Computed values

r²SCAN+rVV10 gives W8Mo5Te26 (Ama2) a formation enthalpy of -0.15 eV/atom. r²SCAN+rVV10 gives Ba19Se21 (P-1) a formation enthalpy of -2.24 eV/atom. r²SCAN+U predicts that Li3Cr2VO6 (C2/m) has a formation enthalpy of -2.43 eV/atom. hybrid DFT (HSE06) gives ZrTiN2S (P63mc) a formation enthalpy of -1.66 eV/atom. DFT (r2SCAN) gives Ta4V12Ge3C12As3 (Pmm2) a formation enthalpy of -0.51 eV/atom. DFT (r2SCAN) gives Ca3YbS4 (Pmmm) a formation enthalpy of -2.46 eV/atom. DFT (r2SCAN) predicts that BaSr2AlO4F (I4/mcm) has a formation enthalpy of -3.36 eV/atom. r²SCAN+rVV10 gives Ag2CuAsSe4 (I-4) a formation enthalpy of -0.11 eV/atom.